When the reaction BuCN → C5H8N* + H* (by C-H scission; BuCN = pentanenitrile) on Mo (110), bare (1.12 nm² cell) is calculated with optB88-vdW//r2SCAN+rVV10 (remark: r2SCAN+rVV10 missed its lab check on barriers), the activation barrier (from the adsorbed state) is 0.86 eV and the transition-state energy (relative to the separated reactants) is -2.49 eV. We ran LDA on HfO₂:In (Pca2₁, 6.25% cation-site substitution, 1.56% of O sites vacant for charge balance) ((111) film at 0% biaxial strain, one quasi-random Hf30In2O63 cell, single domain, axis 1 the long one and 3 along the polarization as counted from fluorite) (remark: not checked against measurements) and found that its piezoelectric constant d33,f of a clamped film (along its normal) is -1.31 pm/V. We ran r2SCAN+rVV10 on the reaction O-H* + (O)2Hf(NEtMe)2* → (O)3Hf(NEtMe)* + HNEtMe (later ligand exchange; following O-H* + Hf(NEtMe)4 → O-Hf(NEtMe)3* + HNEtMe and then O-H* + O-Hf(NEtMe)3* → (O)2Hf(NEtMe)2* + HNEtMe; the grafted Hf is bonded to three O of the surface) on hydroxylated monoclinic HfO₂(001) with 7.6×10¹⁴ cm⁻² bridging OH groups (1.06 nm² cell) (remark: may be largely strain) and found that its zero-point correction to the reaction energy (to the separated products) is 0.00 eV. When the gas-phase ion-pair formation e⁻ + Te(tBu)F → Te(tBu)⁺ + F⁻ + e⁻ is calculated with B2GP-PLYP-D3(BJ)//ωB97X-D3(BJ) (remark: not checked against measurements), the thermochemical threshold energy at 0 K is 8.11 eV. We ran transition-state theory on rev-vdW-DF2//r2SCAN+rVV10 on the reaction O-[C3H9Si]* + Ru(dmpd)2 → O-Ru(dmpd)* + [C3H9Si]dmpd (Ru(dmpd)2 = bis(2,4-dimethylpentadienyl)ruthenium) at a full inhibitor layer of (dimethylamino)trimethylsilane (bound by SiMe3(NMe2) + H* → SiC3H9* + C2H7N; 0.7 per nm²) on SiOCH, modeled as methylated amorphous SiO₂ with 2.8 Si-CH₃ and 1.4 OH per nm² (1.45 nm² cell, gas at 10 Pa) (remark: not checked against measurements; from a constrained structure, not a true saddle; one patch of a glass that a learned potential made; the slab may have a lower form; with estimated vibrations) and found that its log10 of the rate constant of the reaction from the adsorbed state in s⁻¹ (250 °C) is -14.1. We ran PBEsol on r2SCAN+rVV10 geometries on a free-standing (100) film of 6 cation layers cut from polar orthorhombic (Pca21) ZrO2 (polar axis c, 1×2 cell, bare, doped with 2 Al for Zr and 1 O vacancy per 51 Å² cell, dopants in the second cation layer) (remark: the same calculation in r2SCAN+rVV10 missed its lab check; the doped film is only metastable; includes the doped film's leaving its phase with the dopants in the middle) and found that its segregation energy from the film's middle (negative if favorable) is 0.102 eV per Al. When a Zn atom (neighbours O at 1.90, 1.95 and 2.09 Å; nearest metal Zn at 2.82 Å; 1.38 Å from the defect) at an O vacancy holding one H (charge 0; as H on metal; the missing O was bonded to 1 Ga and 3 Zn; nearest metals Zn at 1.4 Å, Ga at 1.8 Å, Ga at 3.2 Å, Zn at 3.4 Å and Ga at 3.6 Å) in amorphous multicomponent oxide with In, Ga and Zn cations in a mole ratio of 1:3:2 is calculated with LAK on r2SCAN geometries (remark: not checked against measurements; a learned potential made the glass; the isotropic part lacks core polarization; this form is never the stable one in HSE06), the isotropic ⁶⁷Zn hyperfine coupling is 136 MHz, the principal ⁶⁷Zn hyperfine value (smallest in size) is 128 MHz, the principal ⁶⁷Zn hyperfine value (middle in size) is 130 MHz and the principal ⁶⁷Zn hyperfine value (largest in size) is 151 MHz. We ran HSE06-D3(BJ)//r2SCAN+rVV10 on the etch step (*N)2(*NH)Si(OH) + H2O(g) → (*N)2Si(OH)2···*NH2 (H2O adding across the Si-N back bond (to *NH), with a neighbouring group of the surface as the proton's relay) on β-Si3N4(0001) with 6.0 NH2 and 6.0 NH per nm² (1.50 nm² cell) (remark: not checked against measurements) and found that its adsorption energy before reaction (negative if bound) is -0.53 eV and its reaction energy (from the separated reactants to the product) is 1.08 eV. We ran RPBE//rev-vdW-DF2 on BN on Al/Ir-terminated IrAl(110) (remark: the same calculation in rev-vdW-DF2 missed its lab check) and found that its formation energy (against BH3(g), NH3(g) and H2(g)) is -0.11 eV. We ran ωB97X-D3(BJ) on the product complex of the gas-phase ligand exchange AlH(CH3)2 + AlH3 → AlH2(CH3) + AlH2(CH3) (singlet) and found that its Al-C distance (bond that the reaction breaks) is 3.90 Å, its Al-C Mayer bond order (bond that the reaction breaks) is 0.00, its Al-H distance (bond that the reaction breaks) is 3.54 Å, its Al-H Mayer bond order (bond that the reaction breaks) is 0.00, its Al-H distance (bond that the reaction forms) is 1.58 Å and its Al-H Mayer bond order (bond that the reaction forms) is 0.96. We ran B3LYP-D4/C-PCM on the aqueous cleavage of the Si-O bond of Si(OH)F2-OSiH3 (a cluster model of SiO2) by OH⁻ with N(CH3)4⁺ (3 further explicit waters, etchant at 1 mol/L, its parts already together, associative path) (remark: this method missed its lab check) and found that its Gibbs energy rise at 25 °C (between the two points that set ωB97M-V's barrier) is 56.4 kJ/mol. When an O atom (bonded to 4 Zn; 2.97 Å from the defect) at interstitial H (charge -1; as H on metal; nearest metals Zn at 1.6 Å, Zn at 2.0 Å, Zn at 2.5 Å, Zn at 2.7 Å and Zn at 3.1 Å) in amorphous multicomponent oxide with In, Ga and Zn cations in a mole ratio of 1:1:4 is calculated with r2SCAN (remark: such values missed their lab check; a learned potential made the glass; usually not the lowest form at this charge), the quadrupole coupling C_Q of ¹⁷O is -1.66 MHz and the field-gradient asymmetry η is 0.75. We ran HSE06 ΔSCF on r2SCAN+rVV10 geometries on an Al atom (in AlCl2; bonded to 2 Cl, and to 2 F of the surface) of reacted AlCl3 (split into AlCl2 (on Al and F) and Cl (on Al)) on AlN(0001), with three F for every four top Al atoms (coverage 1.00 per nm²) (remark: its lab check passed, but had no case like this; the slab has an unscreened polarization field; the slab's own field lowers the top's lines by roughly 0.55 eV against the substrate's; other products may be lower) and found that its core-level Al 2p3/2 binding-energy shift (relative to the substrate's own line) is 2.53 eV. When a hydrogen interstitial defect (Hᵢ) in corundum-type Ga₂O₃ (charge +1, no free-carrier scattering, 1e20 defects/cm³) is calculated with HSE06 (partly with r2SCAN force constants) + T-matrix and Boltzmann transport (remark: the same calculation in r2SCAN missed its lab check on dopants that give free carriers; the defect's scattering is probably a little low), the mean phonon-defect scattering rate from the force-constant change alone (1.5 THz) is 0.74 ns⁻¹, the mean phonon-defect scattering rate from the force-constant change alone (2 THz) is 2.8 ns⁻¹, the mean phonon-defect scattering rate from the force-constant change alone (3 THz) is 30 ns⁻¹, the mean phonon-defect scattering rate from the force-constant change alone (4 THz) is 48 ns⁻¹, the mean phonon-defect scattering rate from the force-constant change alone (6 THz) is 41 ns⁻¹ and the mean phonon-defect scattering rate from the force-constant change alone (8 THz) is 82 ns⁻¹. When the band of the Si-H stretch of SiH bonded to three Si (2 modes per cell) at the reacting site after the step Si-H* + Si(nPr)Cl3 → Si-Si(nPr)Cl2* + HCl on Si(100)-(2×1), with one H on each dimer atom (1.2 nm² cell) is calculated with r2SCAN+rVV10 (remark: the product may have lower forms), the mean length of the stretching bonds is 1.489 Å and the Cartesian force constant between the bond's two atoms (along the bond) is 16.4 eV/Å². When diffusion of interstitial zirconium in zinc-blende Si₀.₅Ge₀.₅ (an ordered alloy, path: the lowest for long-range travel, charge 0) is calculated with PBEsol (remark: not checked against measurements), the migration barrier is 2.11 eV, the migration volume (positive if pressure raises the barrier) is 11.3 Å³, the slope of the migration barrier with tensile biaxial strain in the (001) plane (minimum over orientations) is -120 meV/%, the slope of the migration barrier with tensile biaxial strain in the (001) plane (maximum over orientations) is -38 meV/%, the slope of the migration barrier with tensile strain under uniaxial stress along [110] (minimum over orientations) is -109 meV/% and the slope of the migration barrier with tensile strain under uniaxial stress along [110] (maximum over orientations) is 40 meV/%.